At the DD-r²SCANH with spin-orbit coupling level, MgSnP<sub>2</sub> (I-42d) shows a calculated bandgap of 2.35 eV.
At the hybrid DFT (HSE06) level, AlN (F-43m) shows a calculated bandgap of 4.56 eV. Experimentally, it has a band gap of 5.34 eV (zincblende).
According to hybrid DFT (HSE06), Ag<sub>2</sub>HgGeSe<sub>4</sub> (I-4) has a calculated bandgap of 0.81 eV.
According to hybrid DFT (HSE06), BaP2 (P21/c) has a calculated bandgap of 1.15 eV.
According to r²SCAN+rVV10, ScAs3Te6 (P21/m) has a calculated bandgap of 0.13 eV.
At the hybrid DFT (HSE06) level, W<sub>2</sub>O<sub>5</sub> (Cmmm) shows a calculated bandgap of 0.00 eV.
According to DFT (r2SCAN), Zr<sub>9</sub>Ni<sub>11</sub> (I4/m) has a calculated bandgap of 0.00 eV.
According to DFT (r2SCAN), ThNi<sub>2</sub>Al (P6<sub>3</sub>/mmc) has a calculated bandgap of 0.00 eV.
At the DFT (r2SCAN) level, TlNbSe<sub>2</sub> (P-6m2) shows a calculated bandgap of 0.00 eV.
At the evGW0 level, Li2S2O7 (Pnma) shows a calculated bandgap of 10.48 eV.
According to hybrid DFT (HSE06), MgIn2GeN4 (I-4) has a calculated bandgap of 1.98 eV.
At the hybrid DFT (HSE06) level, beta-HfB<sub>2</sub>O<sub>5</sub> shows a calculated bandgap of 6.27 eV.
At the hybrid DFT (HSE06) level, Bi2Mg4O9 (P-3c1) shows a calculated bandgap of 2.85 eV.
At the hybrid DFT (HSE06) level, LiAg<sub>2</sub>Cl<sub>3</sub> (P-3m1) shows a calculated bandgap of 3.28 eV.
According to hybrid DFT (HSE06), Al<sub>2</sub>Si<sub>2</sub>O<sub>7</sub> (C2/c) has a calculated bandgap of 7.25 eV.
At the DFT (r2SCAN) level, CaLa3H8 (Pm-3m) shows a calculated bandgap of 0.00 eV.